Calculated properties

[RPBE] bcc Fe [Im-3m], Pt on Fe's site: m_loc (solute) = 0.5 μ_B, difference in total spin moment between the defective and perfect supercells, M(defect) − M(perfect) = 1.0 μ_B
[DFT (PBEsol)] alpha-Ti, Ni–vacancy defect pair (Ni_Ti–Va_Ti), in the lowest form on its migration path: m_loc (solute) = 0.0 μ_B, difference in total spin moment between the defective and perfect supercells, M(defect) − M(perfect) = 0.0 μ_B